elementary step CH2CHCH* + O* → CHCHCH* + OH* on Mo(110); r2SCAN+rVV10//rev-vdW-DF2 (remark: the same calculation in rev-vdW-DF2 missed its lab check); activation barrier from the separately adsorbed reactants 1.37 eV
reaction of adsorbed cyclo[CH(O)CHCHCHCHCH] with adsorbed O to adsorbed cyclo[CCH(O)CHCHCHCH] and OH on Ru(10-11); rev-vdW-DF2 (remark: this method missed its lab check); activation barrier from the separately adsorbed reactants 1.62 eV
the reaction Ir(C2H4)2(Cp)* + O* → Ir(cyclo[CCHCHCHCH])(C2H4)2* + OH* on Ir(211); rev-vdW-DF2 (remark: this method missed its lab check); activation barrier from the separately adsorbed reactants 1.08 eV
the reaction AlH3I* + Cu* → AlH2I* + CuH* on Cu(111); rev-vdW-DF2 (remark: this method missed its lab check; a bond is so stretched that an adsorbate may be little more than its pieces); activation barrier from the separately adsorbed reactants 0.17 eV
reaction of adsorbed cyclo[CCH2CH2CH(O)CHCH2CH2CH] with adsorbed O to adsorbed cyclo[CCH(O)CH2CH2CCHCH2CH2] and OH on Rh(111); rev-vdW-DF2 (remark: this method missed its lab check); activation barrier from the separately adsorbed reactants 1.11 eV
reaction SiCH3* + H* → CH4* + Si* on Si-terminated ZrSi2(021) (axes c < a < b); RPBE//rev-vdW-DF2; activation barrier from the separately adsorbed reactants 2.40 eV
the reaction TiBr4* + AlI2* → AlBrI2* + TiBr3* on Al-terminated γ-TiAl(110); rev-vdW-DF2 (remark: this method missed its lab check; further bonds break past the saddle); activation barrier from the separately adsorbed reactants 0.28 eV
elementary step WCl6* + Al* → WCl5* + AlCl* on W(110); r2SCAN+rVV10//rev-vdW-DF2 (remark: the same calculation in rev-vdW-DF2 missed its lab check; a lower minimum lies just before the saddle; the saddle is mainly another motion than the bond's breaking; further bonds break past the saddle); activation barrier from the separately adsorbed reactants 0.02 eV
SiH4(a) + Cl(a) → SiH3(a) + HCl(a) on TaSi2(10-12) (Si-terminated); rev-vdW-DF2 (remark: this method missed its lab check; only an estimate, as no saddle converged); activation barrier from the separately adsorbed reactants 1.64 eV